According to HSE06 ΔSCF on r2SCAN+rVV10 geometries, a Si atom (in C7H18NSi, which has no bond to the surface; bonded to N and 3 C) of reacted trimethyl(pyrrolidino)silane (turned into C7H18NSi (with H from the slab, with no bond to the surface)) on amorphous SiO<sub>2</sub> with 4.1 OH groups/nm² (surface concentration Γ = 0.69 nm⁻²) (remark: not checked against measurements; one small patch, and a learned potential made the glass; the surface is metastable, as it has a lower form; other products may be lower) has a core-level Si 2p3/2 binding-energy shift (relative to Si bonded to N and 3 C in gaseous SiMe3(NC4H8)) of 1.36 eV.
At the r2SCAN ΔSCF on r2SCAN+rVV10 geometries level, a Si atom (in C3H9Si; bonded to 3 C, and to O of the surface) of the adsorbed product of the step SiMe3Cl → SiMe3* + Cl* on clean α-Al<sub>2</sub>O<sub>3</sub>(0001) (surface concentration Γ = 0.73 nm⁻²) (remark: not checked against measurements; the product may have lower forms) shows a Si 2p3/2 BE shift referenced to Si attached to 3 C and one Cl in chlorotrimethylsilane vapor of -0.99 eV, an initial-state part of the Si 2p3/2 shift (relative to Si bonded to 3 C and Cl in gaseous SiMe3Cl) of -0.13 eV and a final-state (screening) part of the Si 2p3/2 shift (relative to Si bonded to 3 C and Cl in gaseous SiMe3Cl) of -0.86 eV.
According to RPBE ΔSCF on r2SCAN+rVV10 geometries, a Si atom (in ClSi; bonded to Cl, and to 3 Ru of the surface) of reacted Si2Cl6 (split into ClSi (on Ru), 3 × Cl (on Ru) and Cl2Si (on Ru)) on clean Ru(0001) (surface concentration Γ = 0.99 nm⁻²) (remark: not checked against measurements; other products may be lower) has a binding-energy shift ΔE<sub>B</sub> of the Si 2p3/2 level from that of Si bound to 3 Cl and one Si in gaseous Si<sub>2</sub>Cl<sub>6</sub> after addition of the adsorbate-free surface's work function φ of -4.23 eV.
According to PBEsol ΔSCF on r2SCAN+rVV10 geometries, a Si atom (bonded to 3 C and Cl) of intact adsorbed SiMe3Cl on pristine p(2×2)-reconstructed Si(100) with buckled dimers (surface concentration Γ = 0.85 nm⁻²) (remark: not checked against measurements; at best metastable, as a reacted form is lower; less sure, as electrons probably drifted into a level that the hole pulls down) has a Si 2p3/2 BE shift referenced to Si attached to 3 C and one Cl in chlorotrimethylsilane vapor of -0.07 eV.
According to r2SCAN ΔSCF on r2SCAN+rVV10 geometries, a Si atom (in SiH; bonded to H, and to 3 Ir of the surface; one of 2 alike) of reacted Si2H6 (split into H2Si2 (on Ir) and 4 × H (on Ir)) on clean Ir(111) (surface concentration Γ = 0.98 nm⁻²) (remark: not checked against measurements; other products may be lower) has a binding-energy shift ΔE<sub>B</sub> of the Si 2p3/2 level from that of Si bound to 3 H and one Si in gaseous Si<sub>2</sub>H<sub>6</sub> after addition of the adsorbate-free surface's work function φ of -1.21 eV, an initial-state part of the Si 2p3/2 XPS chemical shift relative to silicon with 3 H and one Si as bonded neighbors in Si<sub>2</sub>H<sub>6</sub> vapor (work function of the surface before adsorption added) of 2.06 eV and a final-state contribution to the Si 2p3/2 core-level shift relative to Si bonded to 3 H and Si in gas-phase Si<sub>2</sub>H<sub>6</sub> after adding the work function of the adsorbate-free surface of -3.27 eV.
According to r2SCAN ΔSCF on r2SCAN+rVV10 geometries, a Si atom (in C3H7Cl2Si; bonded to C and 2 Cl, and to O of the surface) of reacted Si(nPr)Cl3 (split into C3H7Cl2Si (on O) and Cl (on Mo)) on (110) surface of molybdenum with a 2×1 superstructure of oxygen in threefold hollows at half-monolayer coverage (surface concentration Γ = 0.89 nm⁻²) (remark: not checked against measurements; other products may be lower) has a core-level Si 2p3/2 binding-energy shift (relative to Si bonded to C and 3 Cl in gaseous Si(nPr)Cl3, after adding the adsorbate-free surface's work function) of -1.20 eV, an initial-state part of the Si 2p3/2 shift (relative to Si bonded to C and 3 Cl in gaseous Si(nPr)Cl3, after adding the adsorbate-free surface's work function) of 0.50 eV and a final-state (screening) part of the Si 2p3/2 shift (relative to Si bonded to C and 3 Cl in gaseous Si(nPr)Cl3, after adding the adsorbate-free surface's work function) of -1.70 eV.